| formula | space group | functional | formation energy [eV per atom] |
|---|---|---|---|
| HoBiSe3 | Pnma | r²SCAN+rVV10 | -1.25 |